crystal  space group  theory  total magnetic moment per atom [μ_B/atom]
Y2Cu2O2(OH)SeS  R-3m  r²SCAN+rVV10  0.0
ZrCu4Cd  F-43m  r2SCAN  0.0